According to MACE-MPA-0 (machine-learned potential), KAgTa$_{2}$O$_{6}$ (P4/mmm, No. 123) (1/1 SL) has a volume of 13 Å3/atom.
According to MACE-MPA-0 (machine-learned potential), Nb2CN (Pmm2) has a volume of 11 Å3/atom.
At the PET-OMat-S+D3(BJ) (machine-learned potential) level, Sn$_{2}$SeS$_{3}$ (C2, No. 5) (remark: doubtful: it relaxed to a cell whose proportions differ from the given one's by over 8%) shows a volume of 27 Å3/atom.
According to r2SCAN, Ta$_{2}$HfNbV$_{2}$C$_{4}$ (Pm, No. 6) (1/1 SL) has a volume of 12 Å3/atom.
According to MACE-MPA-0 (machine-learned potential), Mo$_{2}$PtAg (Pmm2, No. 25) has a volume of 16 Å3/atom.
According to PET-OMAD-S (machine-learned potential), NbSiC2 (P63mc) has a volume of 12 Å3/atom.
At the GFN1-xTB (tight binding) level, Al4P2AsSb (I-4) shows a volume of 22 Å3/atom.
At the PBEsol level, rock-salt MgSe shows a volume of 20 Å3/atom.